tetragonal AlZnAu₂ (P4mm, #99); r²SCAN; reflectance (450 nm) 64 %; reflectance (550 nm) 60 %; reflectance (633 nm) 64 %; reflectance (650 nm) 66 %
hexagonal InIrTb (P6̄2m, #189); r²SCAN; states at the Fermi level 0.62 per eV per atom
orthorhombic Al₂Mg₃La (Immm, #71); r²SCAN; mean interband ε2 from 800 to 2500 nm 40
orthorhombic Ga₂PtTi (Cmcm, #63); r²SCAN; mean interband ε2 from 800 to 2500 nm 24
Zr4CoP (P4/mcc); r²SCAN; mean Bader charge (Zr) 0.85 e; mean Bader charge (Co) -1.79 e; mean Bader charge (P) -1.61 e
rhombohedral S₂₄AsI₃ (R3m, #160); r2SCAN+rVV10; calculated band gap 2.18 eV; vs experiment: band gap = 2.31 eV
tetragonal Al₁₆Ni₃Y₄ (P4/mmm, #123); r²SCAN; electrons per atom (filled shells, Y 4d) 2.6; band centre from the Fermi level (filled shells, Y 4d) -2.77 eV; electrons per atom (filled shells, Ni 3d) 8.9; band centre from the Fermi level (filled shells, Ni 3d) -2.82 eV; electrons per atom (filled shells, Al 3p) 2.1; band centre from the Fermi level (filled shells, Al 3p) -3.60 eV
hexagonal AuCu₆Pd (P6̄m2, #187); r²SCAN; absorption of a small sphere in water (400 to 700 nm) 22 μm²/μm³; absorption of a small sphere in water (700 to 1350 nm) 3.8 μm²/μm³
tetragonal YbCaCs₂P₂ (P4̄m2, #115); r2SCAN+rVV10; states at the Fermi level 0.34 per eV per atom
tetragonal MnSr₂S₂F₂ (P4̄m2, #115); r²SCAN; electrons per atom (filled shells, Mn 3d) 5.4; band centre from the valence band top (filled shells, Mn 3d) -2.05 eV; electrons per atom (filled shells, S 3p) 5.3; band centre from the valence band top (filled shells, S 3p) -1.82 eV; electrons per atom (filled shells, F 2p) 5.8; band centre from the valence band top (filled shells, F 2p) -4.73 eV
cubic AgCeFr₂I₆ (Fm3̄m, #225); r2SCAN+U; sizes of spin moments (with spin-orbit coupling, Ce) 1.02 μB; net spin moment (with spin-orbit coupling) 0.99 μB per formula unit
tetragonal In₄Pd₄Ba (I4/m, #87); r²SCAN; wavelength (dip in reflectance) 510 nm; reflectance (dip in reflectance) 40 %
cubic ZrY₇ (Fm3̄m, #225); r²SCAN; nearest neighbours (Y–Y) 3.57 Å; nearest neighbours (Y–Zr) 3.57 Å
orthorhombic MgSrRaP₂ (Cmc2₁, #36); r2SCAN+rVV10; formation energy -1.19 eV/atom
orthorhombic RuMoNb₁₄ (Cmmm, #65); r²SCAN; quadrupole coupling size (Ru) 17.0 MHz; highest NQR line (Ru) 5.04 MHz
tetragonal VNi₂AgS₄ (P4̄2m, #111); r²SCAN; bulk over shear modulus 2.91; longitudinal sound speed 3.81 km/s; transverse sound speed 1.85 km/s; mean sound speed 2.08 km/s; Debye temperature 225 K; minimum lattice thermal conductivity 0.55 W/(m K)